Calculated properties

## the reaction BH2OC(CF3)(CHC(CF3)(O))* → hfac* + BH2* on Rh(100), hfac: hexafluoroacetylacetonate
optB88-vdW//rev-vdW-DF2 results
remark: the same calculation in rev-vdW-DF2 missed its lab check; a lower, chelated state may have been missed
activation barrier from the adsorbed reactant: 0.66 eV

## reaction Ir(EtCp)(chd)* → Ir(cyclo[CH2CHCHCHCHCH])(EtCp)* + H* on Ir(111) precovered with 5.0 O per nm², 1.61 nm² cell, chd: 1,3-cyclohexadiene
RPBE//rev-vdW-DF2 results
remark: an adsorbed state may be short-lived; the reactant is unbound in this method, so this means little
activation barrier from the adsorbed reactant: 0.43 eV